Calculated properties

compound & system & method & remark & result \\
\hline
c-BN & vanadium atom occupying a boron lattice site, charge 0, spin 1, about Td symmetry, nucleus: B with 4 N at 1.56 Å, 3.61 Å from the atom with the most spin, mean of 6 alike & r²SCAN on HSE06 geometries & in a test radical the isotropic part was over 25% off the all-electron value & isotropic hyperfine parameter a for ¹¹B 0.16 MHz; b(¹¹B) (A∥ = a + 2b) 0.57 MHz \\
w-AlN & vacancy–boron complex (V$_{\mathrm{Al}}$–B$_{\mathrm{Al}}$), charge -1, spin 1, about C1 symmetry, nucleus: B with 4 N at 1.59 to 1.66 Å, part of the defect, 1.59 Å from the atom with the most spin & DD-PBE0 on HSE06 geometries & - & isotropic hyperfine parameter a for ¹¹B -11.7 MHz; b(¹¹B) (A∥ = a + 2b) 1.34 MHz; boron-11 quadrupole coupling constant (QCC) -0.34 MHz; N↑ − N↓ in the atom's Voronoi cell -0.012 electrons \\
4H-SiC & boron–aluminum complex (B$_{\mathrm{C}}$–Al$_{\mathrm{Si}}$), 4H polytype, charge -1, spin 1/2, on the hexagonal site of Si and the quasi-cubic site of C, about Cs symmetry, nucleus: B with 3 Si at 1.91 Å and 1 Al at 2.12 Å, part of the defect and with the most spin & PBEsol on HSE06 geometries & - & isotropic hyperfine parameter a for ¹¹B 17.6 MHz; b(¹¹B) (A∥ = a + 2b) 26.6 MHz; boron-11 quadrupole coupling constant (QCC) 1.98 MHz; N↑ − N↓ in the atom's Voronoi cell 0.407 electrons \\